DFT results

With r2SCAN meta-GGA, we obtain for the Ir_{i} defect in monoclinic HfO2 (total magnetization (μB): 0 for q = +3, 1 for q = +2) (remark: a lower electronic state was found; the host also self-traps holes; such barriers missed their lab check, and real ones can be far lower) a classical capture barrier from the configuration-coordinate curves (hole capture at charge +2) of 0.07 eV and a Marcus capture barrier (hole capture at charge +2) of 0.09 eV.
With HSE06 hybrid DFT, we obtain for interstitial Si in 4H-SiC in P63mc (net spin 0 μB at charge +4 and 1 μB at charge +3, in a metastable form at charge +4) (remark: one charge is never the lowest (negative U); an unsure charge correction; such barriers missed their lab check, and real ones can be far lower) a classical capture barrier from the configuration-coordinate curves (hole capture at charge +3) of 0.07 eV and a Marcus capture barrier (hole capture at charge +3) of 0.07 eV.
With r2SCAN meta-GGA, we obtain for a vacancy of Ga in zinc-blende GaAs in F-43m (net spin 2 μB at charge -1 and 1 μB at charge -2) (remark: the carrier changes its orbital on the way; from an extrapolated curve; such barriers missed their lab check, and real ones can be far lower) a classical capture barrier from the configuration-coordinate curves (hole capture at charge -2) of 0.38 eV.
With r2SCAN meta-GGA, we obtain for the As_{N} defect in β-Si3N4 in P6_3/m, No. 176 (N site surrounded by 3 Si atoms averaging 1.74 Å away, m_tot(q = -1) = 1 μB, m_tot(q = -2) = 0 μB, q = -2 not in its ground-state configuration) (remark: one charge is never the lowest (negative U); from an extrapolated curve; such barriers missed their lab check, and real ones can be far lower) a classical capture barrier from the configuration-coordinate curves (hole capture at charge -2) of 1.35 eV.
With HISS, we obtain for Ru on Ga's site in wurtzite GaN in P63mc (net spin 1 μB at charge 0 and 2 μB at charge -1, in a metastable form at charge -1) (remark: a lower electronic state was found; the carrier changes its orbital on the way; such barriers missed their lab check, and real ones can be far lower) a classical capture barrier from the configuration-coordinate curves (electron capture at charge 0) of 0.00 eV, a Marcus capture barrier (electron capture at charge 0) of 0.00 eV and a Marcus capture barrier (hole capture at charge -1) of 2.23 eV.
Calculations on a V_{O}-V_{O} pair in monoclinic Ga2O3 (O sites with 3 Ga ligands, mean bond length 1.87 Å, and 3 Ga ligands, mean bond length 1.87 Å, net spin moment 1 μB when the charge is +1 and 0 μB when it is 0, metastable geometry at charge +1) with HISS (remark: one charge is never the lowest (negative U); the host also self-traps holes; from an extrapolated curve; such barriers missed their lab check, and real ones can be far lower) yield a classical capture barrier from the configuration-coordinate curves (hole capture at charge 0) of 0.33 eV.
With r2SCAN meta-GGA, we obtain for the Hg_{Zr} defect in baddeleyite (ZrO2) (μ_tot(q = 0) = 0 μB, μ_tot(q = -1) = 1 μB, q = -1 in a metastable atomic configuration) (remark: one charge is never the lowest (negative U); the carrier changes its orbital on the way; one vibration describes it poorly; from an extrapolated curve; such barriers missed their lab check, and real ones can be far lower) a classical capture barrier from the configuration-coordinate curves (electron capture at charge 0) of 0.03 eV.
With DD-r2SCAN, we obtain for the Zn_{Si} defect in alpha-quartz SiO2 in P3_221, No. 154 (total magnetization (μB): 1 for q = -1, 0 for q = -2) (remark: the carrier changes its orbital on the way; such barriers missed their lab check, and real ones can be far lower) a classical capture barrier from the configuration-coordinate curves (electron capture at charge -1) of 2.18 eV, a Marcus capture barrier (electron capture at charge -1) of 2.42 eV and a Marcus capture barrier (hole capture at charge -2) of 1.80 eV.
With HSE06 hybrid DFT, we obtain for a H_{i}-V_{Ge} pair in Ge (total magnetization (μB): 1 for q = 0, 0 for q = -1) (remark: the spin is unsure; from an extrapolated curve; such barriers missed their lab check, and real ones can be far lower) a classical capture barrier from the configuration-coordinate curves (hole capture at charge -1) of 0.04 eV.
Calculations on a Sn_{Si}-Pt_{Si} pair in Si (total magnetization (μB): 0 for q = 0, 1 for q = -1) with HSE06 hybrid DFT (remark: the spin is unsure; from an extrapolated curve; such barriers missed their lab check, and real ones can be far lower) yield a classical capture barrier from the configuration-coordinate curves (electron capture at charge 0) of 0.00 eV.
Calculations on an O_{i}-H_{i} pair in indium gallium zinc oxide InGaZnO4 in P2/m, No. 10 (no cation disorder, net spin moment 1 μB in charge state +2 and 0 μB in charge state +1, charge state +1 being a metastable configuration) with HSE06 hybrid DFT (remark: the pair isn't bound at some charges; one vibration describes it poorly; such barriers missed their lab check, and real ones can be far lower) yield a classical capture barrier from the configuration-coordinate curves (electron capture at charge +2) of 0.39 eV and a classical capture barrier from the configuration-coordinate curves (hole capture at charge +1) of 0.28 eV.